Calculated properties

GGA-PBEsol gives Rb<sub>2</sub>TeF<sub>4</sub>Br<sub>2</sub> [#139] an average high-frequency dielectric constant of 3.024, an isotropically averaged refractive index n(λ → ∞) of 1.739 and an extraordinary minus ordinary refractive index of 0.549. GGA-PBEsol gives PbCdSn<sub>2</sub>Te<sub>4</sub> [#10] (-0.8% [001] uniaxial strain) a ΔE vs. the undeformed cell of 0.274 meV per atom and a longitudinal stress in uniaxial tension (+) or compression (−) of -0.356 GPa.